diamond cubic Si [Fd-3m, no. 227], substitutional Cd dopant, charge -1, spin 1/2, about Cs symmetry, nucleus: Cd with 4 Si at 2.48 to 2.61 Å, part of the defect, 2.61 Å from the atom with the most spin by HSE (remark: sensitive to the k-mesh; the isotropic part lacks core polarization) => principal ¹¹¹Cd hyperfine value (smallest in size) -4.87 MHz, principal ¹¹¹Cd hyperfine value (middle in size) 210 MHz, principal ¹¹¹Cd hyperfine value (largest in size) 213 MHz